Within PBEsol+SOC, La2CeSn3Bi6 (C2/m) (remark: doubtful: it includes the strain energy of another functional's geometry) is found to have a ΔH_mix relative to LaSnBi2 (P4/mmm) and CeSnBi2 (P4/mmm) of -1.853 meV atom⁻¹.
monoclinic Bi6Ce2LaSn3 (C2/m) was studied in DFT-PBEsol, where its ΔH_mix relative to LaSnBi2 (P4/mmm) and CeSnBi2 (P4/mmm) equals -0.091 meV atom⁻¹, its average DOS within approximately ±0.4 eV of the Fermi level equals 1.653 states/eV per atom, its Hill shear modulus equals 20.88 GPa, its Hill Young's modulus EH equals 56.32 GPa, its max. Γ phonon freq. (computed cell) equals 125.7 cm⁻¹ and its isotropic Poisson ratio (VRH) equals 0.349.